formula  space group  system  theory  remark  result  experimental value
Y2C electride  R-3m  -  r²SCAN  -  density of states within about 0.4 eV of the Fermi level 0.689 states/eV per atom  -
RhNaK₂H₆  P3̄m1, trigonal  -  MACE-MPA-0 (machine-learned potential)  -  volume 16.6 Å³/atom  -
RhRbS₂  P3̄m1, trigonal  -  r²SCANh  -  theoretical band gap 2.06 eV  -
Ga₂CdS₃Se  P1, triclinic  -  r²SCAN  -  electron effective mass 0.22 m_e  -
In₂Ti₆O  Fm3̄m, cubic  -  DFT-LDA  -  shear modulus (Hill average) 58.08 GPa; Young's modulus (Hill average) 154.4 GPa; elastic constant C11 184.5 GPa; elastic constant C12 133.4 GPa; elastic constant C44 99.59 GPa; Poisson's ratio (Hill average) 0.329  -
Cd₂Sn₄SeTe₅  P3m1, trigonal  -  GGA-PBEsol  -  density 6.793 g/cm³; mean distance to the nearest neighbour 3.037 Å; lattice constant a 4.369 Å; lattice constant c 20.95 Å; mean distance from the Cd site to its 6 nearest neighbours 2.986 Å  -
CdScAsS  R3m  -  RPA@r²SCAN  -  formation energy -0.94 eV/atom  -
Sc₆As₂PSe₃  C2/m, monoclinic  -  r²SCAN  without LO-TO splitting  highest zone-center phonon 310 cm-1  -
W5MoSi2  P-4m2  -  HSE12s+SOC  -  density of states within about 0.2 eV of the Fermi level 0.350 states/eV per atom  -
ZnSr₂Se₂F₂  P4̄m2, tetragonal  lattice parameters set to Sr₂ZnTe₂F₂ values  RS-DDH  -  theoretical band gap 2.90 eV  -
chalcopyrite GaCuTe₂  I4̄2d, tetragonal  -  GGA-PBEsol  -  formation energy -0.24 eV/atom  formation enthalpy = -168.2 kJ/mol
AlReSi  P4/nmm, tetragonal  -  GW (G0W0@r²SCAN)  -  theoretical band gap 0.42 eV  -
Pb₅Se₄Te  C2/m, monoclinic  [001] axis strained uniaxially by -0.75%  SevenNet-0 (machine-learned potential)  -  energy relative to the unstrained cell 0.161 meV/atom; uniaxial stress, positive in tension -0.219 GPa  -
wurtsalt ZrZnN₂  P3m1, trigonal  -  r²SCAN  -  volume 12.3 Å³/atom  -
NiCu3In2  P-3m1  -  HSE  -  volume 14.7 Å³/atom  -
Ra₄S₃O  C2/m, monoclinic  -  r²SCAN  -  density 6.562 g/cm³; mean distance to the nearest neighbour 3.090 Å; lattice constant a 17.15 Å; lattice constant b 4.366 Å; lattice constant c 7.638 Å; β of the conventional cell 115.9 °  -